Calculated properties

* oxygen vacancy with 2 incorporated fluorine atoms near the interface of amorphous SiO2 on amorphous InGaZnO4, 0.8 Å into the amorphous InGaZnO4 from interface 1: HSE06 (remark: one site in one model; shallow levels aren't counted; includes a wider rearrangement of the stack) stable defect charge at EF − EV = 0, with EV that of a-InGaZnO4 2 e, stable charge state with the Fermi level at the conduction band minimum of a-InGaZnO4 0.00 e